Compound, Case, Method, Remark, q_IAO(Al) in the ground state [e]
SiO2 over Si3N4, added Al atom (bonded to 4 N at 1.77 to 2.05 Å; 1.4 Å into the amorphous Si3N4 from the interface) at a Si dangling bond (backed by three N) with Al in place of the Si (charge +2; 1.4 Å into the amorphous Si3N4 from the interface) in a stack, HSE, one small model of the interface; atoms move off their sites, 1.17